{"compound": "triclinic BaP8", "space_group": "P-1", "method": "HSE06 + SOC", "conductivity-to-relaxation-time ratio (undoped, most conductive direction, 900 K) [×10¹⁸ per Ω m s]": 0.0016, "electrical conductivity divided by relaxation time (undoped, second-best conducting axis, 900 K) [×10¹⁸ per Ω m s]": 0.0013, "undoped σ/τ along the least conducting axis at 900 K [×10¹⁸ per Ω m s]": 0.00086}
{"compound": "rhombohedral Sr2AuN", "space_group": "R-3m", "method": "DFT-r2SCAN", "root mean square atomic displacement (Sr, ∥ c, 298 K) [Å]": 0.135, "Sr RMS displacement ⊥ c at 298 K [Å]": 0.100, "root mean square atomic displacement (Au, ∥ c, 298 K) [Å]": 0.109, "Au RMS displacement ⊥ c at 298 K [Å]": 0.270, "root mean square atomic displacement (N, ∥ c, 298 K) [Å]": 0.133, "N RMS displacement ⊥ c at 298 K [Å]": 0.099}
{"compound": "monoclinic Ba6Ca2RuIr3O18", "space_group": "Cm", "method": "DFT-r2SCAN", "remark": "may be too low, without LO-TO splitting", "maximum phonon wavenumber [cm^-1]": 786}
{"compound": "HfTiN2", "space_group": "I41/amd", "method": "DFT-r2SCAN", "high-energy cut-off of the phonon spectrum [meV]": 78}